Calculated properties

Calculations on trigonal U₂ThRb₃O₉ (space group P3m1) with r2SCAN+U yield a ΔH_f of -3.2 eV per atom.
Calculations on orthorhombic ZnPd₄ (space group Fdd2) with r2SCAN yield a ΔH_f of -0.2 eV per atom.